First-principles data

We ran r²SCAN on Ge replacing Ga (site 4 of 4) in rhombohedral HgGa4Sb4Se (space group R3m, no. 160) (site fraction 1/16) and found that its calculated gap between the highest occupied and lowest unoccupied levels is 0.000 eV.

We ran MACE-MPA-0 (machine-learned potential) on Lu replacing vanadium in hexagonal vanadium diboride (site fraction 1/8) and found that its energy of substitution is 0.89 eV.

When Se replacing P in monoclinic Cd2Si2PAs3 (space group C2, no. 5) (site fraction 1/4) is calculated with LDA (remark: doubtful: it includes the strain energy of another functional's geometry), the energy of substitution is 0.64 eV.

We ran LDA on the (10-10) surface of IrGa2 (space group P-62m) (12.3 Å film) and found that its DOS within ~0.2 eV of E_F is 0.442 states/eV per atom.

We ran MACE-MPA-0 (machine-learned potential) on a neutral Al vacancy defect in rhombohedral InAlAsSb (space group R3m, no. 160) (28-atom cell, chemical potentials of the pure elements) and found that its energy of formation is 1.51 eV.

When a neutral N vacancy defect in cubic RbVN2 (space group Fd-3m, no. 227) (32-atom cell, chemical potentials of the pure elements) is calculated with r2SCAN+D3(BJ), the energy of formation is 2.87 eV.

When Br replacing Se (site 4 of 6) in monoclinic BiSb3Se6 (space group P21/m, no. 11) (site fraction 1/24) is calculated with OFR2 (remark: doubtful: it includes the strain energy of another functional's geometry), the energy of substitution is -0.01 eV.

We ran r²SCAN on Ag replacing Y in monoclinic Y2C3N6 (space group C2/m, no. 12) (site fraction 1/6) (remark: doubtful) and found that its M_tot per cell is 0.500 μ_B and its largest on-site spin moment is 0.080 μ_B.